First-principles data

According to r²SCAN, N2VZr2 in C2/m, monoclinic has a V_zz(V) of -6.58 ×10²¹ V/m², a V quadrupolar asymmetry parameter η_Q of 0.47, an abs(C_Q) for V of 8.27 MHz and a position of the highest-frequency peak in the vanadium NQR spectrum of 1.73 MHz.